First-principles data

Within r²SCAN, an O substitutional in germanium-I (charge -1, 1 unpaired electron, O relaxed off the site, like an interstitial beside a vacancy) is found to have an interatomic distance from O to each of its 2 nearest Ge among the neighbours of O and of its original site of 1.84 Å and an interatomic distance between O and the 3rd through 4th nearest of the germanium atoms neighboring it or its unrelaxed position of 2.95 Å.